compound; system; functional; remark; isotropic hyperfine constant a(²⁹Si) [MHz]; ²⁹Si dipolar hyperfine coupling T (A∥ = a_iso + 2T) [MHz]
Si; complex formed by the Fe interstitial and substitutional Al, charge +1, spin 2, about Cs symmetry, nucleus: Si with 4 Si at 2.34 to 2.41 Å and 1 Fe at 2.47 Å, 2.47 Å from the atom with the most spin, mean of 2 alike; HSE06; the isotropic part lacks core polarization; 3.20; 1.00